Calculated properties

With SevenNet-0 (machine-learned potential), we obtain for the (110) tetragonal Sc<sub>3</sub>CoZn<sub>2</sub> surface (P4/mmm, No. 123) (4.5 Å thick film) a surface energy γ of 1.1 J/m^2.
With PBEsol, we obtain for Zr<sub>Ti</sub>[0] in tetragonal ZrTi<sub>2</sub>PdO (I4/mcm, No. 140) (vs. pure elements, 30 atoms/cell) a formation energy E<sub>f</sub> of 0.4 eV.
Calculations on monoclinic In<sub>2</sub>Al<sub>5</sub>GaSe<sub>4</sub>S<sub>4</sub> (Cm, No. 8) with r2SCAN+D4 (remark: doubtful: it includes the strain energy of another functional's geometry) yield a ΔH<sub>f</sub> of -0.8 eV per atom.
With LDA, we obtain for a neutral Cu-on-Al antisite (next to 6 Al, 3 Co and 3 Cu) in CoCuAl4 (P3m1) (24-atom cell) (remark: doubtful) a total spin moment m<sub>s</sub> of the cell of 1.967 μB.
With r2SCAN, we obtain for Ag substituting for Ru in Mg2RuGa (P63/mmc) (1 in 8) a unit-cell edge length a of 4.345 Å, a c of 8.696 Å, a mean distance between the dopant and its 3 nearest neighbours of 2.637 Å and a change in cell volume per atom of 1.502 %.
Calculations on rock-salt SnAs (Fm-3m) with r2SCAN yield a unit-cell edge length a of 5.751 Å, a theoretical density of 6.762 g cm⁻³, an average nearest-neighbor distance of 2.875 Å and a shortest nearest-neighbor distance of 2.875 Å. Experimentally, SnAs (Fm-3m) has a = 5.725 Å (rock salt).
With HSE06, we obtain for Rb<sub>Ba</sub> (8-fold site) in rhombohedral Ba<sub>4</sub>IrO<sub>6</sub> (R-3c, No. 167) (1/16 substitution) a calculated widest band gap in the vicinity of the Fermi level of 1.266 eV, a calculated electronic gap between occupied and empty levels of 0.111 eV, a total spin moment m<sub>s</sub> of the cell of 5 μB and a maximum atom-resolved spin moment of 0.796 μB.
Calculations on K2SrZn2Se2S2 (Cm) with r2SCAN yield a CBM effective mass of 0.29 m_0.
With optPBE-vdW, we obtain for orthorhombic Nb<sub>3</sub>W<sub>3</sub>Mo<sub>2</sub> (Immm, No. 71) an electronic DOS in a window of about ±0.2 eV centered on the Fermi energy of 0.494 states/eV per atom.
Calculations on V<sub>Ag</sub>[0] in orthorhombic Mg<sub>4</sub>La<sub>2</sub>PtAg (Amm2, No. 38) (32 atoms per supercell) with EV93 yield an electronic DOS in a window of about ±0.4 eV centered on the Fermi energy of 0.641 states/eV per atom.
With PBEsol, we obtain for a film, in (111) orientation, of La<sub>6</sub>CSb<sub>2</sub> (ca. 12 Å thick, in the ordered crystal's own setting) an electronic DOS in a window of about ±0.2 eV centered on the Fermi energy of 1.240 states/eV per atom.
With r2SCAN, we obtain for the (11-20) trigonal Pb<sub>3</sub>Se<sub>2</sub>Te surface (P-3m1, No. 164) (8.8 Å thick film) a calculated band-gap energy of 1.4 eV.
Calculations on the (10-10) surface of La3AuGa3Ge2 (P-62m) (12.6 Å film) with r2SCAN yield an electronic DOS in a window of about ±0.2 eV centered on the Fermi energy of 0.381 states/eV per atom.
With BEEF-vdW, we obtain for As substituting for Se (next to 3 Hf) in Hf2PtS4Se2 (P3m1) (12.5% As) (remark: doubtful: it relaxed to a cell whose proportions differ from the given one's by over 8%) a total spin moment m<sub>s</sub> of the cell of 0.011 μB and a maximum atom-resolved spin moment of 0.000 μB.
With r2SCAN+D3(BJ), we obtain for v<sub>Cu</sub>[0] in quadruple perovskite YV<sub>4</sub>Cu<sub>3</sub>O<sub>12</sub> (vs. pure elements, 40 atoms/cell) (remark: doubtful: it includes the strain energy of another functional's geometry) a formation energy E<sub>f</sub> of 0.4 eV.
Calculations on V<sub>Br</sub>[0] (site 2 of 4) in a sheet of triniobium octabromide (Nb<sub>3</sub>Br<sub>8</sub>) (33 atoms per supercell) with rev-vdW-DF2 (remark: doubtful) yield a WF of 4.6 eV.